Computed values

Q: What does r2SCAN with semicore states give for an In atom (bonded to 6 O at 2.13 to 2.40 Å) in amorphous InGaZnO4 (defect-free, quenched sample 8) (remark: such values missed their lab check, which had only other elements; a learned potential made the glass)?
A: The ¹¹⁵In NQCC (C_Q) is 224 MHz.